Simulation summary

crystal; case; theory; remark; result
bcc-W ATGB Σ3 (44-5)/(-2-27) (tilt axis [1-10]); -; PBEsol+SOC + Landauer transport; the same calculation in r2SCAN missed its lab check; "area-specific resistance 1.27 fΩ m²; mean electron reflectivity seen from the (44-5) grain 50.0 %; mean electron reflectivity seen from the (-2-27) grain 50.8 %; Landauer conductance per unit area 0.3957 ×10¹⁵ S/m²"
F-43m SiGe containing 2.2×10²⁰ cm⁻³ of Ga_Si defects (0.926% of Si sites); ordered alloy, periodic array of neutral dopants, at the undoped r2SCAN lattice, no spin-orbit coupling; LAK on r2SCAN geometries; not checked against measurements; number of free holes contributed by each dopant atom 1
Mg at the Σ9 (114)[1-10] symmetric tilt grain boundary in bcc Mo; one solute atom per 0.84 nm²; r2SCAN; this method missed its lab check; impurity segregation energy from substitutional solution in bulk molybdenum, energetically most favourable site (negative if bound) -1.10 eV
gas-phase reaction SiMe3(NHSiMe3) → SiMe2(NHSiMe3) + Me; -; a collision-limit estimate on ωB97M-V//PBE0-D3(BJ); not checked against measurements; "log10 of an upper bound on the high-pressure rate constant in s⁻¹ at 200 °C -24.6; log10 of an upper bound on the high-pressure rate constant in s⁻¹ at 300 °C -17.1; log10 of an upper bound on the high-pressure rate constant in s⁻¹ at 400 °C -11.8"
In–Sb bond cleavage in InCl2(H2O)-SbH2 (a cluster model of InSb) by H3PO4 in aqueous solution; 3 further explicit waters, etchant at 1 mol/L, a path on which the metal first binds the new group; PBE0-D3(BJ)/SMD//B3LYP-D4; "this method missed its lab check; includes the metal's uptake of water; the metal may hold too few waters"; G(product complex) − G(separated reactants) at 25 °C 49.1 kJ mol⁻¹
amorphous In-Ga-Zn-O (In:Ga:Zn = 2:1:1); O atom (bonded to 1 In, 1 Ga and 1 Zn at 1.78 to 2.06 Å), defect-free, quenched sample 5; HSE06 on r2SCAN geometries; "such values missed their lab check; a learned potential made the glass"; ¹⁷O C_Q 5.77 MHz
free-standing (001) slab of nonpolar orthorhombic (Pbcn) ZrO2 with 5 cation layers; indexed on a 5.0 × 5.6 × 5.2 Å cell, bare; LDA on r2SCAN+rVV10 geometries; not checked against measurements; energy of the parent bulk crystal relative to the bulk monoclinic (P21/c) phase 198.1 meV per cation
the Si adatom on Si-terminated C54 TiSi2(111); top atoms shifted to the lowest form found in the cut's own cell, with a the shortest axis and c the longest; PBEsol + transition-state theory with r2SCAN vibrations; "the same calculation in r2SCAN missed its lab check on pure metals' adatoms; a lower path may exist; the path runs obliquely to this direction"; "log10 of the defect diffusion coefficient in cm²/s at 300 °C perpendicular to [-110] -10.8; log10 of the surface diffusion coefficient for mass transport times layer thickness, δD_s in cm³/s, at 100 °C across [-110] for the stoichiometric crystal -30.6; log10 of the surface diffusion coefficient for mass transport times layer thickness, δD_s in cm³/s, at 300 °C across [-110] for the stoichiometric crystal -23.5; log10 of the surface diffusion coefficient for mass transport times layer thickness, δD_s in cm³/s, at 400 °C across [-110] for the stoichiometric crystal -21.5"